DFT results

According to r2SCAN, YMgRhIn3 in Pmma has a Fermi-level density of states of 0.32 per eV per atom. According to r2SCAN, monoclinic CrFeGe$_2$ in No. 4 has a Fermi-level density of states of 0.27 per eV per atom. According to r2SCAN, Y2Al2Ge3 in C2/m has a Fermi-level density of states of 0.55 per eV per atom. According to r2SCAN, rhombohedral SrZrP$_2$ in No. 160 has a Fermi-level density of states of 0.12 per eV per atom. At the r²SCAN+rVV10 level, monoclinic In$_3$Ga$_2$Bi$_4$ in No. 12 shows a Fermi-level density of states of 0.43 per eV per atom. According to r2SCAN, Y3Ir8In in R3m has a Fermi-level density of states of 0.95 per eV per atom. At the r2SCAN level, monoclinic Fe$_2$Co in No. 12 shows a Fermi-level density of states of 0.35 per eV per atom. At the r2SCAN level, ScCoRhSn in F-43m shows a Fermi-level density of states of 0.28 per eV per atom. According to r2SCAN, monoclinic Mg$_2$Mn$_3$TiS$_8$ in No. 12 has a Fermi-level density of states of 0.22 per eV per atom. According to r2SCAN, tetragonal Nb$_5$FeRu$_{10}$B$_4$ in No. 83 has a Fermi-level density of states of 0.31 per eV per atom. At the r2SCAN level, tetragonal Y$_3$PdGa$_{12}$ in No. 123 shows a Fermi-level density of states of 0.35 per eV per atom. According to r2SCAN, YNi2Al2 in I4/mmm has a Fermi-level density of states of 0.71 per eV per atom. According to r2SCAN, tetragonal Yb$_2$Pd$_2$In in No. 127 has a Fermi-level density of states of 0.82 per eV per atom. According to r2SCAN, La4Ni3Si in Pmm2 has a Fermi-level density of states of 0.82 per eV per atom. At the r2SCAN level, hexagonal V$_3$Pd$_4$ in No. 191 shows a Fermi-level density of states of 0.87 per eV per atom. At the r²SCAN+rVV10 level, cubic AgHf$_4$Te$_8$ in No. 216 shows a Fermi-level density of states of 0.35 per eV per atom.